Calculated properties

Within HSE06 (partly with r2SCAN force constants) + T-matrix, Fe on Si's site in 4H-SiC (P63mc) (4H polytype, hexagonal (h) Si site, charge -1, 5 unpaired electrons) (remark: not checked against measurements; the defect's scattering is probably a little low; a charged defect's resonance can depend on the cell's size; leaves out scattering by the defect's spin or reorientation) is found to have a lowest resonant phonon-scattering frequency (sharp or broad, from the scattering phase shifts) of 6.6 THz.